First-principles data

DFT-HSE06 gives the Liᵢ (q = 0) defect in CuYSe₂ (space group P2₁/c, no. 14) (32-atom host supercell, chemical potentials taken from the elemental phases) (remark: doubtful: it includes the strain energy of another functional's geometry) a defect formation enthalpy ΔH_f of 0.4 eV. AM05 predicts that the Cd_Zn defect in ZnCaF₅ (space group C2/c, no. 15) (on 1 of 4 sublattice sites) has a density of states within about 0.4 eV of the Fermi energy of 0.960 states/eV per atom. DFT-HSE06 predicts that the (10-10) surface of CrGe (chromium monogermanide) (space group P6/mmm, no. 191) (t_film = 14.3 Å) (remark: doubtful: it includes the strain energy of another functional's geometry) has a specific surface energy of 1.8 J m-2. DFT-PBEsol gives the (10-10) surface of Ti2Cu3Al (space group P63/mmc) (8.5 Å film) a net magnetization of 0.4 Bohr magnetons per atom.